DFT results

crystal  symmetry  case  method  distance between the Cd-S neighbours that the load stretches most (at 0% tensile strain) [Å]  distance between the Cd-S neighbours that the load stretches most (at 1% tensile strain) [Å]  distance between the Cd-S neighbours that the load stretches most (at 2.5% tensile strain) [Å]  distance between the Cd-S neighbours that the load stretches most (at 5% tensile strain) [Å]  distance between the Cd-S neighbours that the load stretches most (at 7.5% tensile strain) [Å]  distance between the Cd-S neighbours that the load stretches most (at 10% tensile strain) [Å]
CdS  F-43m  in tension along [110], other stresses relaxed  r²SCAN  2.544  2.548  2.553  2.564  2.577  2.592